Calculated properties

Q: What does r2SCAN-D4/SMD//B3LYP-D4 give for F⁻-induced In–N bond scission in the InN model cluster In(NH2)2(NH3)-NHIn(NH2)2(NH3) in water (3 further explicit waters, etchant at 1 mol/L, a path on which the metal first binds the new group) (remark: this method missed its lab check; the change with temperature is unreliable; the metal has fewer neighbors than in many solids, so may react far more easily than its film; the metal may hold too few waters; ωB97M-V's barriers on metals are below measured ones; forms with a further bridge, which can be much lower, were left out)?
A: The log10 of the pseudo-first-order Eyring rate constant per bond in s⁻¹ at 80 °C and 1 mol/L etchant is 6.6.